With AM05, we obtain for a neutral Ag-on-Cu antisite (site 3 of 3) in AgCu7 in Cmmm (32-atom cell, Cu-rich) (remark: doubtful: it includes the strain energy of another functional's geometry) a formation energy E_f of -0.1 eV.
With MACE-MPA-0 (machine-learned potential), we obtain for neutral Zr_Sr in Sr2ZrAlO6 in No. 225 (30-atom simulation cell, with respect to the elemental phases) a formation energy E_f of -3.8 eV.
With SevenNet-0 (machine-learned potential), we obtain for neutral Vac_O (next to 1 P) in stillwellite-type PbBPO5 (24-atom simulation cell, with respect to the elemental phases) a formation energy E_f of 4.2 eV.
With rVV10, we obtain for neutral Vac_Pt (next to 6 Te) in PtSeTe in No. 164 (36-atom simulation cell, with respect to the elemental phases) a formation energy E_f of 2.1 eV.
Calculations on neutral Va_C (next to 1 Mo, 4 Ti and 1 V) in Ti6VMoC4 in No. 160 (24-atom simulation cell, with respect to the elemental phases) with r2SCAN meta-GGA yield a formation energy E_f of 2.7 eV.
With GAM, we obtain for neutral Ti_Sb (site 2 of 2) in Ti11Sb5 in No. 5 (32-atom host supercell, Sb-rich regime) (remark: doubtful: it includes the strain energy of another functional's geometry) a formation energy E_f of 2.2 eV.
Calculations on a neutral B interstitial in TiNiSi4 in C2/m (36-atom cell, from the pure elements) with DFT (PBEsol) yield a formation energy E_f of 0.5 eV.
With HSE06 hybrid DFT, we obtain for neutral Pt_i in PtBi2 in No. 164 (27-atom host supercell, Bi-rich regime) (remark: doubtful: it includes the strain energy of another functional's geometry) a formation energy E_f of 0.3 eV.
With DFT (PBEsol), we obtain for neutral Cr_Pd in L12 CrPd3 (32-atom host supercell, Cr-rich regime) a formation energy E_f of 0.5 eV.
With r2SCAN meta-GGA, we obtain for neutral Vac_Te (next to 2 Sn and 1 Zr) in ZrSnTe4 in No. 74 (24-atom simulation cell, with respect to the elemental phases) a formation energy E_f of 0.6 eV.
Calculations on neutral C_i in RuRhPt6 in No. 123 (32-atom simulation cell, with respect to the elemental phases) with PET-OMat-S (machine-learned potential) yield a formation energy E_f of 1.2 eV.
With optB88-vdW, we obtain for neutral Cd_Sn in CdSnZnO3 in No. 11 (24-atom simulation cell, with respect to the elemental phases) (remark: doubtful: it includes the strain energy of another functional's geometry) a formation energy E_f of 1.5 eV.
With HSE06+D3(BJ), we obtain for neutral Va_W (site 1 of 2) in VW2TaS8 in No. 156 (36-atom simulation cell, with respect to the elemental phases) (remark: doubtful: it includes the strain energy of another functional's geometry) a formation energy E_f of 6.3 eV.
With r2SCAN+rVV10, we obtain for neutral Pd_Hf in HfPdNiAl in No. 186 (32-atom simulation cell, with respect to the elemental phases) a formation energy E_f of 2.0 eV.
With r2SCAN-L, we obtain for neutral Ti_Al (site 1 of 2) in Ti2TaRu6Al3 in No. 164 (36-atom simulation cell, with respect to the elemental phases) (remark: doubtful: it includes the strain energy of another functional's geometry) a formation energy E_f of -0.1 eV.
With PET-MAD-S 1.6 (machine-learned potential), we obtain for neutral Li_i in LiSnS2 in No. 166 (28-atom simulation cell, with respect to the elemental phases) a formation energy E_f of -1.7 eV.